Calculated properties

Task: estimate the r2SCAN-D4//PBE0-D3(BJ) result for the gas-phase reaction Zn(NEt2)2 → ZnH(NEt2) + EtN=CHMe (remark: not checked against measurements).
Answer: ΔH_rxn at 298 K 89.4 kJ mol⁻¹

Task: estimate the r2SCAN-D4//PBE0-D3(BJ) result for the gas-phase reaction SiI3OC(CH3)(CHC(CH3)(O)) → SiI2OC(CH3)(CHC(CH3)(O)) + I.
Answer: ΔrH(298 K) 127.7 kJ mol⁻¹

Q: What does CCSD(T)//ωB97X-D3(BJ) give for the gas-phase protolysis IrCp(CO)2 + HCl → IrCl(CO)2 + CpH (remark: the same calculation in ωB97M-V missed its lab check on transition metals' reaction enthalpies)?
A: The ΔrH(298 K) is 107.2 kJ mol⁻¹.

Task: estimate the ωB97M(2)//PBE0-D3(BJ) result for the gas-phase reaction NbMe5 + NH3 → NbMe4(NH2) + CH4 (remark: not checked against measurements).
Answer: ΔH_rxn at 298 K -106.5 kJ mol⁻¹

Task: estimate the PW6B95-D3(BJ)//ωB97X-D3(BJ) result for the conversion of Ir(acac)(CO)2 to IrH(acac)(NH2)(CO)2 by vapor-phase oxidative addition of NH3 (acac: acetylacetonate) (remark: the same calculation in ωB97M-V missed its lab check on transition metals' reaction enthalpies; the path may end in a higher isomer of the product).
Answer: ΔrH(298 K) 104.2 kJ mol⁻¹

Task: estimate the ωB97M-V//ωB97X-D3(BJ) (ωB97X-V for some structures) result for the gas-phase reaction MoO2Br2 + Si(NH2)4 → MoO(NHSi(NH2)3)(OH)Br2 (second reactant: a molecular model of an amino group; surface modeled: silicon nitride) (remark: not checked against measurements; the new group bends back onto the metal, which a surface may not allow).
Answer: ΔrH(298 K) -36.5 kJ mol⁻¹, reaction free energy ΔG at 100 °C and 1 bar 28.9 kJ mol⁻¹, reaction free energy ΔG at 200 °C and 1 bar 47.1 kJ mol⁻¹, reaction free energy ΔG at 300 °C and 1 bar 65.2 kJ mol⁻¹ and reaction free energy ΔG at 400 °C and 1 bar 83.2 kJ mol⁻¹

Q: What does r2SCAN-D4//ωB97X-D3(BJ) give for the oxidative addition [Ir(Me-amd)(CO)] + HCl → [IrH(Me-amd)Cl(CO)] in the gas phase (Me-amd: N,N'-dimethylacetamidinate) (remark: the same calculation in ωB97M-V missed its lab check on transition metals' reaction enthalpies)?
A: The ΔrH(298 K) is -222.4 kJ mol⁻¹.

Task: estimate the PBE0-D3(BJ) result for the gas-phase reaction HfI4 → HfI3 + I (remark: not checked against measurements).
Answer: ΔrH(298 K) 352.7 kJ mol⁻¹ and ΔrS at 298 K, 1 bar 150 J/(mol K)

Q: What does CCSD(T)//PBE0-D3(BJ) give for the gas-phase reaction BMe2(OEt) → BMe2(OH) + C2H4 (remark: not checked against measurements)?
A: The ΔH_rxn at 298 K is 53.9 kJ mol⁻¹.

Q: What does r2SCAN-D4//ωB97X-D3(BJ) give for the oxidative addition IrCl(CO)3(g) + H2(g) → IrH2Cl(CO)3(g) (remark: the same calculation in ωB97M-V missed its lab check on transition metals' reaction enthalpies)?
A: The ΔrH(298 K) is -22.9 kJ mol⁻¹.

Task: estimate the PBE0-D3(BJ) result for the gas-phase reaction Ge2H6 + HF → GeH2(GeH3)F + H2.
Answer: ΔH_rxn at 298 K -28.7 kJ mol⁻¹ and molar reaction entropy Δ_rS_m at 298 K and 1 bar -6 J/(mol K)

Task: estimate the PBE0-D3(BJ)//ωB97X-D3(BJ) result for the bimolecular gas-phase exchange HfCl4 + Zn(C2H5)2 → Hf(C2H5)Cl3 + Zn(C2H5)Cl (remark: not checked against measurements).
Answer: ΔrH(298 K) 18.5 kJ mol⁻¹

Task: estimate the ωB97M(2)//PBE0-D3(BJ) result for the gas-phase reaction MoOBr2 → MoBr2 + O (remark: not checked against measurements).
Answer: ΔrH(298 K) 673.0 kJ mol⁻¹

Task: estimate the r2SCAN+rVV10//PBE0-D3(BJ) result for the gas-phase reaction SiH3CH2CHCH2 → CH2CHCH2 + SiH3.
Answer: ΔrH(298 K) 265.0 kJ mol⁻¹

Task: estimate the PW6B95-D3(BJ)//ωB97X-D3(BJ) result for the gas-phase abstraction Ir(MeCp)(cod) + H → Ir(cyclo[CH2CH2CHCHCH2CHCHCH])(MeCp) + H2 (cod: 1,5-cyclooctadiene) (remark: the same calculation in ωB97M-V missed its lab check on transition metals' reaction enthalpies).
Answer: ΔrH(298 K) -55.9 kJ mol⁻¹

Q: What does ωB97M-V//ωB97X-D3(BJ) give for the gas-phase reaction Al(CH3CH(CH3)O)(CH3)2 + Si(NH2)4 → Al(CH3CH(CH3)O)(CH3)(NH2) + Si(CH3)(NH2)3 (second reactant: a molecular model of an amino group; surface modeled: silicon nitride) (remark: not checked against measurements; the pair has a much lower bound form, so the molecule may stay on the site instead)?
A: The ΔrH(298 K) is -19.5 kJ mol⁻¹, the reaction free energy ΔG at 100 °C and 1 bar is -19.2 kJ mol⁻¹, the reaction free energy ΔG at 200 °C and 1 bar is -19.5 kJ mol⁻¹, the reaction free energy ΔG at 300 °C and 1 bar is -19.8 kJ mol⁻¹ and the reaction free energy ΔG at 400 °C and 1 bar is -20.3 kJ mol⁻¹.

Q: What does PW6B95-D3(BJ)//ωB97X-D3(BJ) give for the gas-phase reaction WOCl4 + H2O2 → WO(OOH)Cl3 + HCl (remark: the same calculation in ωB97M-V missed its lab check on transition metals' reaction enthalpies)?
A: The ΔrH(298 K) is -10.4 kJ mol⁻¹.

Q: What does rev-vdW-DF2//PBE0-D3(BJ) give for the gas-phase reaction MoOBr3 → MoOBr2 + Br (remark: not checked against measurements)?
A: The ΔrH(298 K) is 300.4 kJ mol⁻¹.

Task: estimate the r2SCAN+rVV10//PBE0-D3(BJ) result for the gas-phase reaction Si2Cl6 → SiCl4 + SiCl2 (remark: not checked against measurements).
Answer: ΔrH(298 K) 155.6 kJ mol⁻¹

Q: What does ωB97M(2)//PBE0-D3(BJ) give for the gas-phase reaction Ir(C2H4)2Cp → Ir(C2H4)2 + Cp (remark: not checked against measurements; far from the other functionals)?
A: The ΔrH(298 K) is 399.6 kJ mol⁻¹.

Q: What does r2SCAN-D4//PBE0-D3(BJ) give for the gas-phase reaction WBr6 + NH3 → WBr5(NH2) + HBr (remark: not checked against measurements)?
A: The ΔH_rxn at 298 K is 11.8 kJ mol⁻¹.

Task: estimate the PW6B95-D3(BJ)//ωB97X-D3(BJ) result for the gas-phase oxidative addition Ir(CH2CHCH2)(CO)2 + SiH2Cl2 → IrH(CH2CHCH2)(SiHCl2)(CO)2 (remark: the same calculation in ωB97M-V missed its lab check on transition metals' reaction enthalpies).
Answer: ΔrH(298 K) -84.9 kJ mol⁻¹

Q: What does CCSD(T)//ωB97X-D3(BJ) give for the gas-phase reaction HCl + cyclo[OSiH2OSiH2OSiH2OSiH2] → HOSiH2OSiH2OSiH2OSiH2Cl (second reactant: a molecular model of a siloxane ring of four Si; surface modeled: silica) (remark: not checked against measurements)?
A: The ΔrH(298 K) is 15.5 kJ mol⁻¹.

Q: What does r2SCAN-D4//ωB97X-D3(BJ) give for the gas-phase reaction HF + Si(OSiH3)3 → H + SiF(OSiH3)3 (second reactant: a molecular model of an E′ centre, which is a threefold Si with an unpaired electron; surface modeled: silica) (remark: not checked against measurements)?
A: The ΔrH(298 K) is -114.9 kJ mol⁻¹.

Task: estimate the optB88-vdW//PBE0-D3(BJ) result for the gas-phase reaction Al(C2H5)2(dmap) → Al(C2H5)2 + dmap (dmap: 1-dimethylamino-2-propoxide) (remark: not checked against measurements).
Answer: ΔrH(298 K) 511.0 kJ mol⁻¹

Task: estimate the CCSD(T)//PBE0-D3(BJ) result for the gas-phase reaction InH2(OH) → InH + H2O (remark: not checked against measurements).
Answer: ΔH_rxn at 298 K 29.0 kJ mol⁻¹

Q: What does ωB97M-V//PBE0-D3(BJ) give for the gas-phase reaction ScCl3 + NH3 → ScCl2(NH2) + HCl (remark: not checked against measurements)?
A: The ΔH_rxn at 298 K is 87.8 kJ mol⁻¹, the Gibbs free energy of reaction at 298 K and 1 bar is 86 kJ mol⁻¹, the Gibbs free energy of reaction at 500 K and 1 bar is 84 kJ mol⁻¹ and the Gibbs free energy of reaction at 700 K and 1 bar is 81 kJ mol⁻¹.

Q: What does CCSD(T)//ωB97X-D3(BJ) give for the bimolecular gas-phase exchange IrH(CO)4 + AlCl3 → IrCl(CO)4 + AlHCl2 (remark: not checked against measurements)?
A: The ΔrH(298 K) is 151.8 kJ mol⁻¹.

Task: estimate the ωB97M-V//PBE0-D3(BJ) result for the gas-phase reaction Si(OiPr)4 + H2S → Si(OiPr)3(SH) + iPrOH (remark: not checked against measurements).
Answer: ΔH_rxn at 298 K 62.0 kJ mol⁻¹, Gibbs free energy of reaction at 298 K and 1 bar 48 kJ mol⁻¹, Gibbs free energy of reaction at 500 K and 1 bar 37 kJ mol⁻¹ and Gibbs free energy of reaction at 700 K and 1 bar 25 kJ mol⁻¹

Q: What does PBE0-D3(BJ)//ωB97X-D3(BJ) give for the bimolecular gas-phase exchange PtCl2(CO)2 + SiH(CH3)3 → PtHCl(CO)2 + SiCl(CH3)3 (remark: not checked against measurements)?
A: The ΔrH(298 K) is -89.9 kJ mol⁻¹.

Q: What does r2SCAN-D4//PBE0-D3(BJ) give for the gas-phase reaction MnCp2 + HF → MnCpF + CpH (remark: not checked against measurements; a ground state's spin is unsure)?
A: The ΔH_rxn at 298 K is -22.5 kJ mol⁻¹.

Q: What does optB88-vdW//PBE0-D3(BJ) give for the gas-phase reaction Rh(EtCp)(chd) → Rh(cyclo[CH2CHCHCHCHCH]) + cyclo[C(CH2CH3)CHCH2CHCH] (chd: 1,3-cyclohexadiene) (remark: not checked against measurements; a ground state's spin is unsure)?
A: The ΔrH(298 K) is 327.0 kJ mol⁻¹.